Ir-on-Ir(111) thermal ALD with an Ir(EtCp)(1,5-cyclooctadiene) half-cycle followed by the HCOOH half-cycle (doses: 10 Pa for 2 s then 100 Pa for 10 s, with 5 s purges, cod: 1,5-cyclooctadiene) was studied in a mean-field microkinetic model on optB88-vdW//rev-vdW-DF2 (worse than guessing on published processes) (remark: this model missed its lab check; the model has no sink for the precursor's carbon, so any that stays limits growth; no growth of Ir, with solid C favoured; that may be false, as this functional puts deposition too far uphill), where its net per-cycle Ir growth at 100 °C equals 0.00 atoms/nm², its net per-cycle Ir growth at 200 °C equals 0.00 atoms/nm², its net per-cycle Ir growth at 300 °C equals 0.00 atoms/nm² and its net per-cycle Ir growth at 400 °C equals 0.00 atoms/nm².